Compound	Symmetry	Case	Method	Remark	Result
(111)-oriented β-PbF2 surface	-	ligand transfer F* + AlCl(CH3)2 → Cl* + AlF(CH3)2, which hands Cl to a top Pb atom (originally bonded to 7 F), in-plane supercell area: 1.35 nm2	r2SCAN+rVV10	may include a rearrangement of the surface	product Cl-Pb separation across the intended bond 3.07 Å
initial complex formed between Mo(CH2CHCHCH2)2 and HCl in the gas phase before the oxidative-addition step that yields MoH(CH2CHCHCH2)2Cl	-	triplet electronic state	ωB97X-D3(BJ)	-	entropy relative to the separated reactants at 298 K and 1 bar -109.8 J/(mol K); sum of Hirshfeld atomic charges Σq over the fragment from reactant 1 0.03 e; Nα − Nβ on the first reactant fragment 1.98
adsorbed SiH4 reacting with adsorbed Br to give adsorbed SiH3 plus adsorbed HBr on the Si-terminated (110) surface of Mo3Si precovered with 7.4 Br per nm²	-	periodic surface cell of 1.35 square nanometres	RPBE//rev-vdW-DF2	not checked against measurements; the layer rearranges into a higher form than its reference, and a lower one may exist; an adsorbed state may be short-lived	ΔEr (each adsorbed species calculated separately) 0.60 eV
CaF2	Fm-3m	Na on Ca's site next to interstitial H, charge 0, C2v symmetry, local vibrational mode: the 2nd highest of 4, a bend or wag of H across its bonds to F and F	RPBE at r2SCAN's lattice	-	ω_harm 1503 1/cm